DFT results

crystal & symmetry & case & theory & remark & result \\
\hline
InAlO3 & R3m & - & GGA-PBE & - & elastic stiffness coefficient c$_{44}$ 101.0 GPa; Hill-averaged Poisson ratio 0.296; polycrystalline longitudinal sound velocity 7.268 km/s; polycrystalline shear wave velocity 3.910 km/s; Debye temperature (elastic) 580.2 K \\
ordered MgGe$_{0.5}$Si$_{0.5}$O$_3$ & R3 & substitutional Ga on the Mg site (GaMg) (site 2 of 2), 1 in 8 & GGA-PBE & - & net magnetic moment of the simulation cell (spin only) 0.926 Bohr magnetons; largest local spin magnetic moment μ$_{spin}$ 0.379 Bohr magnetons \\
GaAl5 & C2/m & (100) surface, 6.0 Å film & GGA-PBE & doubtful: it includes the strain energy of another functional's geometry & surface energy σ 0.9 J m-2 \\
Li2TaNbO6 & R3 & neutral Nb vacancy, 40-atom cell & AM05 & - & calculated max. energy gap near E$_F$ 2.968 eV; calculated HOMO-LUMO energy gap ΔE$_{HL}$ 0.000 eV \\